DFT results

Hf3TiSi8 in C222
functional: optB88-vdW
remark: doubtful: it includes the strain energy of another functional's geometry
energy relative to the composition-weighted average of TiSi2 and HfSi2 in their Fddd forms: 12.70 meV/atom